Simulation summary

| Compound | Case | Theory | Remark | Thermodynamic threshold (T = 0 K) [eV] |
|---|---|---|---|---|
| the gas-phase dissociative ionization e⁻ + TaPhF4 → TaPhF3 + F⁺ + 2 e⁻ | - | r2SCAN-D4//ωB97X-D3(BJ) | not checked against measurements | 23.74 |
| the gas-phase dissociative electron attachment e⁻ + AlH2(OtBu) → AlH(OtBu)⁻ + H | - | PBE0-D3(BJ)//ωB97X-D3(BJ) | not checked against measurements | 2.31 |
| gas-phase dissociative ionization e⁻ + Ir(EtCp)(cod) → Ir(cod) + EtCp⁺ + 2 e⁻ | cod: 1,5-cyclooctadiene | B2GP-PLYP-D3(BJ)//ωB97X-D3(BJ) | not checked against measurements; a ground state's spin is unsure | 13.11 |
| the gas-phase dissociative electron attachment e⁻ + InMeF(dmp) → InMeF + dmp⁻ | dmp: 3-dimethylaminopropyl | r2SCAN-D4//ωB97X-D3(BJ) | not checked against measurements | 3.16 |
| gas-phase reaction e + MoO2Cl(OH) → OH⁺ + MoO2Cl + 2e | - | r2SCAN-D4//ωB97X-D3(BJ) | not checked against measurements | 17.66 |
| dissociative ionization channel e⁻ + [CuF]2(g) → CuF⁺(g) + CuF(g) + 2 e⁻ | - | CCSD(T)//ωB97X-D3(BJ) | not checked against measurements | 12.51 |
| the gas-phase dissociative ionization e⁻ + Si(O)HBr → SiOBr + H⁺ + 2 e⁻ | - | ωB97M-V//ωB97X-D3(BJ) | not checked against measurements | 16.92 |
| dissociative electron capture by gaseous Pd(PF3)3 to form the Pd(PF3)2⁻ anion and neutral PF3 | - | PBE0-D3(BJ)//ωB97X-D3(BJ) | not checked against measurements | 0.23 |
| the gas-phase dissociative electron attachment e⁻ + TaClBr4 → TaBr4 + Cl⁻ | - | PBE0-D3(BJ)//ωB97X-D3(BJ) | not checked against measurements | 0.02 |
| gas-phase EI fragmentation pathway GeCl3(NH2) + e⁻ → [GeCl3]⁺ + NH2 + 2e⁻ | - | PBE0-D3(BJ)//ωB97X-D3(BJ) | not checked against measurements | 11.94 |
| dissociative ionization of gaseous PtBr by electron impact to give Pt + Br⁺ + 2 e⁻ | - | PBE0-D3(BJ)//ωB97X-D3(BJ) | not checked against measurements; includes a large, rough spin-orbit shift; a ground state's spin is unsure | 14.68 |
| gas-phase dissociative ionization e⁻ + WOCl4(OMe2) → WCl4(OMe2)⁺ + O + 2 e⁻ | - | ωB97M-V//ωB97X-D3(BJ) | not checked against measurements | 13.29 |
| gas-phase DEA pathway from VO(NH2)2 to the fragment anion NH2⁻ and its neutral counterpart VO(NH2) | - | r2SCAN-D4//ωB97X-D3(BJ) | not checked against measurements | 3.76 |
| gas-phase EI fragmentation pathway W(CO)5(NH3) + e⁻ → [W(CO)4(NH3)]⁺ + CO + 2e⁻ | - | B2GP-PLYP-D3(BJ)//ωB97X-D3(BJ) | not checked against measurements | 9.40 |
| gas-phase dissociative electron attachment e⁻ + nacnac → CH3NC(CH3)CHC(CH3)N⁻ + CH3 | parent molecule: the neutral radical of the N,N'-dimethyl-2,4-pentanediiminato ligand | ωB97M-V//ωB97X-D3(BJ) | not checked against measurements | 1.19 |
| the gas-phase dissociative ionization e⁻ + AlMe2(CH2tBu) → AlMe(CH2tBu)⁺ + CH3 + 2 e⁻ | - | B2GP-PLYP-D3(BJ)//ωB97X-D3(BJ) | not checked against measurements | 9.17 |
| the gas-phase dissociative ionization e⁻ + MoO2EtCl → Mo(O)EtCl⁺ + O + 2 e⁻ | - | PBE0-D3(BJ)//ωB97X-D3(BJ) | not checked against measurements | 13.74 |
| gas-phase dissociative ionization e⁻ + Ga(C5Me5)Me2 → Ga(C5Me5)Me + CH3⁺ + 2 e⁻ | - | B2GP-PLYP-D3(BJ)//ωB97X-D3(BJ) | not checked against measurements | 12.79 |
| gas-phase DEA reaction SbHBr2 + e⁻ → SbBr2⁻ + H | - | PBE0-D3(BJ)//ωB97X-D3(BJ) | not checked against measurements; a ground state's spin is unsure | 0.49 |
| reaction CCl2I2(g) + e⁻ → CCl2I⁺(g) + I⁻(g) + e⁻ | - | B2GP-PLYP-D3(BJ)//ωB97X-D3(BJ) | not checked against measurements | 6.46 |
| gas-phase dissociative electron attachment e⁻ + Si(vinyl)3 → Si(vinyl)2⁻ + C2H3 | - | PBE0-D3(BJ)//ωB97X-D3(BJ) | not checked against measurements | 1.99 |
| the gas-phase ion-pair formation e⁻ + ZrCpCl → ZrCl⁺ + Cp⁻ + e⁻ | - | r2SCAN-D4//ωB97X-D3(BJ) | not checked against measurements | 9.73 |
| gas-phase reaction e + CHFClBr → CHFBr + Cl⁺ + 2e | - | B2GP-PLYP-D3(BJ)//ωB97X-D3(BJ) | this method's mean absolute error is over its lab check's limit | 16.22 |
| gas-phase dissociative electron attachment e⁻ + ZnMe(StBu) → ZnMe + StBu⁻ | - | PBE0-D3(BJ)//ωB97X-D3(BJ) | not checked against measurements | 1.48 |